r2SCAN run on ScAuZnAl (space group F-43m) finished: volume = 16.8 Å³/atom
r2SCAN+SOC run on intermetallic YRhAu2 (space group P4/mmm, tetragonal), neutral gold vacancy defect, 32 atoms per supercell finished: density of states within about 0.4 eV of the Fermi level = 0.169 states/eV per atom
HSE06 run on Cd3Hg3Zn2Se8 (cadmium mercury zinc selenide) (space group Cmm2, orthorhombic), phosphorus on the selenium site (next to 2 Cd, 1 Hg and 1 Zn), 1 of 16 replaced (remark: doubtful: it includes the strain energy of another functional's geometry) finished: substitution energy = 2.36 eV
HSE12s run on intermetallic HfTa5W6 (space group C2/m, monoclinic), neutral oxygen at an interstitial site, 24 atoms per supercell finished: density of states within about 0.4 eV of the Fermi level = 0.588 states/eV per atom
HSE06 run on LaTeO4F (space group C2/m), (110) surface, 11.8 Å film finished: surface energy = 0.45 J/m2
r2SCAN run on CaNi2P2O8 (space group R-3), Sr substituting for Ca, 1 in 4 finished: lattice constant a = 4.746 Å, lattice constant c = 21.48 Å, mean distance from the doped site to its 12 nearest neighbours = 2.826 Å, change in volume per atom = 1.420 %
PBEsol run on Ni6InSn (space group P4/mmm), neutral Ni vacancy (next to 4 In and 8 Ni), 32-atom cell finished: mean outward shift of the defect site's first shell of neighbours = -0.004 Å, largest shift of a host atom = 0.118 Å
r2SCAN run on HfTiN2 (space group R-3m), (11-20) surface, 9.3 Å film finished: density of states within about 0.2 eV of the Fermi level = 0.426 states/eV per atom
PBEsol run on intermetallic ZrTa2Fe3(101) slab (space group P4/mmm, tetragonal), thickness t = 11.6 Å finished: calculated band gap = 0.00 eV
MACE-MPA-0 (machine-learned potential) run on LuNiIn2 (space group Cmcm) finished: bulk modulus = 78 GPa
r2SCAN run on ZrNb3Al2C2 (zirconium niobium aluminum carbide) (space group P3m1, trigonal) finished: lattice constant a = 3.148 Å, lattice constant c = 14.13 Å
HSE06 run on Ta5Ti3C8 (space group C222), neutral Ti-on-Ta antisite (site 2 of 4), 32-atom cell, from the pure elements (remark: doubtful: it includes the strain energy of another functional's geometry) finished: formation energy = -0.59 eV
SOGGA run on Y4SiGeS2 (space group I-4m2, tetragonal), phosphorus on the germanium site, 1 of 4 replaced finished: density of states within about 0.4 eV of the Fermi level = 0.215 states/eV per atom
PBEsol run on HfCoPt2 (space group P4/mmm), Au substituting for Pt, 25% Au finished: lattice constant a = 3.870 Å, lattice constant c = 3.964 Å, mean distance from the doped site to its 12 nearest neighbours = 2.759 Å, change in volume per atom = 1.399 %
PBEsol run on intermetallic SrRh2Ga2(100) slab (space group I4/mmm, tetragonal), thickness t = 4.3 Å (remark: doubtful) finished: density of states within about 0.2 eV of the Fermi level = 0.531 states/eV per atom
PBEsol+SOC run on BaCuGe3 (barium copper germanide) (space group I4mm, tetragonal), (100) surface plane, thickness t = 4.5 Å finished: density of states within about 0.2 eV of the Fermi level = 0.603 states/eV per atom